First-principles data

We ran DFT (PBE) on CMo2N4SiTa4 (Imm2, orthorhombic) and found that its near-Fermi-level density of states (DOS, window half-width ≈ 0.4 eV) is 0.352 states/eV per atom.
We ran DFT (r2SCAN) on a neutral H_i center in C49 Si2Ti (30-atom cell) and found that its near-Fermi-level density of states (DOS, window half-width ≈ 0.4 eV) is 0.273 states/eV per atom.
We ran TPSS on CGeSi2 (R3m, rhombohedral) (remark: doubtful) and found that its near-Fermi-level density of states (DOS, window half-width ≈ 0.4 eV) is 0.246 states/eV per atom.
When a neutral Ni-on-Th antisite (18-fold site) in Th2Ni17 (P63/mmc) (38-atom cell) is calculated with DFT (r2SCAN), the near-Fermi-level density of states (DOS, window half-width ≈ 0.4 eV) is 1.097 states/eV per atom, the DOS spin polarization near E_F is -67.24 %, the net spin magnetisation per cell is 18.75 μ_B and the maximum spin magnetic moment on a single atom is 1.049 μ_B.
When a P_As center in B1 AsY (1 in 16) is calculated with DFT (LDA), the near-Fermi-level density of states (DOS, window half-width ≈ 0.4 eV) is 0.115 states/eV per atom.
When a neutral H_i center in NSc (I4/mmm, tetragonal) (under +1.6% of biaxial strain in the (001) plane, 32-atom cell) is calculated with WC, the near-Fermi-level density of states (DOS, window half-width ≈ 0.4 eV) is 0.070 states/eV per atom.
We ran DFT (PBE) on a neutral Nb_Ta center in C3NbTaTi (P2/m, monoclinic) (24-atom cell) and found that its near-Fermi-level density of states (DOS, window half-width ≈ 0.4 eV) is 0.330 states/eV per atom.
We ran DFT (PBEsol) on a Cl_C center in CW (Immm, orthorhombic) (under -1.5% of biaxial strain in the (110) plane, 1 in 16) and found that its near-Fermi-level density of states (DOS, window half-width ≈ 0.4 eV) is 0.511 states/eV per atom.
When Ni7Si4 (P-6m2, hexagonal) is calculated with DFT (PBE) (remark: doubtful: the average over energy may be far from the value at the Fermi level itself, and can even change the other way), the near-Fermi-level density of states (DOS, window half-width ≈ 0.4 eV) is 0.502 states/eV per atom.
When Cu substituting for Ni (next to 4 Co, 4 Ni and 4 Pt) in Ni4Co3Pt (P4/mmm) (25% Cu) is calculated with WC, the near-Fermi-level density of states (DOS, window half-width ≈ 0.4 eV) is 1.187 states/eV per atom, the DOS spin polarization near E_F is -62.27 %, the net spin magnetisation per cell is 7.085 μ_B and the maximum spin magnetic moment on a single atom is 1.748 μ_B.
When Al6LaY (P-6m2, hexagonal) is calculated with DFT (PBE), the near-Fermi-level density of states (DOS, window half-width ≈ 0.4 eV) is 0.326 states/eV per atom.
When Ge substituting for Si (next to 2 Co, 2 Ni and 6 Si) in CoNi3Si8 (Cmmm) (12.5% Ge) is calculated with DFT (r2SCAN), the near-Fermi-level density of states (DOS, window half-width ≈ 0.4 eV) is 0.182 states/eV per atom.